PBEsol predicts that the band of the antisymmetric Mo-N stretch of N bonded to two C and Mo (mixed with the symmetric N-C stretch of CH3 bonded to N; rock of CH3 bonded to N; one mode per cell) at the reacting site after the step O-Mo(NMe2)3* → O-MoH(NMe2)2* + MeN=CH2 (earlier: Mo(NMe2)4 binds at O-H and loses NMe2 as HNMe2) on α-cristobalite SiO₂(101) surface with 4.9 single silanol groups per nm² (1.6 nm² cell) (remark: such values missed their lab check in r2SCAN+rVV10; the product may have lower forms) has a wave number (harmonic) of 587 1/cm.